Task: estimate the HSE06 result for ordered LiNbSe1.5S0.5 (space group No. 156) (+3% uniaxial strain along [11-20]).
Answer: average Poisson strain -0.664 %

Task: estimate the HSE06 result for barium scandium oxide (BaScO3) (space group No. 221).
Answer: calculated band gap 0.00 eV

Q: What does PBEsol+DMFT give for FeNi2Te4 (space group C2/m) (+3% biaxial strain in the (001) plane, other dimensions held)?
A: The calculated band gap is 0.00 eV.

Task: estimate the HSE06 result for MgNi2Ga (space group P4/mmm) (on the lattice of MgPd2Ga).
Answer: calculated band gap 0.00 eV

Task: estimate the r2SCAN+D3(BJ) result for Al2Ga3N3O3 (space group No. 25) (remark: doubtful).
Answer: harmonic mean of the directional hole effective masses 2.309 m_e

Task: estimate the DSH result for Cd2Mg4S5O (space group No. 8).
Answer: calculated band gap 3.06 eV

Q: What does PET-OMat-S (machine-learned potential) give for Nb3W2Mo intermetallic (space group No. 10) (+2.25% uniaxial strain along [001])?
A: The softest optical mode frequency at q = 0 (negative if unstable) is 101.5 cm⁻¹.

Task: estimate the PBEsol result for Nb3TiC2Ge2 (space group No. 156).
Answer: formation enthalpy -0.70 eV atom⁻¹

Task: estimate the r2SCAN result for rocksalt HfC (space group No. 225) (+1.5% uniaxial strain along [110], other dimensions held) (remark: without LO-TO splitting).
Answer: top zone-centre optical mode 422 cm⁻¹

Q: What does HSE06 give for TiAgZnGa intermetallic (space group No. 47)?
A: The electronic density of states near the Fermi level (within about 0.2 eV) is 0.407 states/eV per atom and the mean Fermi speed is 5.447 10⁵ m/s.

Q: What does PBEsol give for SrNi2Cu3 (space group P6/mmm) (on the lattice of SrNi2Zn3)?
A: The electronic density of states near the Fermi level (within about 0.2 eV) is 0.710 states/eV per atom, the largest atomic spin magnetic moment is 0.000 μB, the Drude ħω_p (rms average over x, y and z) is 4.059 eV, the in-plane Drude plasma frequency is 3.981 eV, the intraband plasma frequency ωp (E ∥ c) is 4.209 eV and the direction-averaged resistivity scaling figure of merit (ρ0λ) is 14.05 10⁻¹⁶ Ω m².

Q: What does HSE12s give for ordered Ge0.5SiSn0.5C (space group No. 156)?
A: The calculated band gap is 0.00 eV.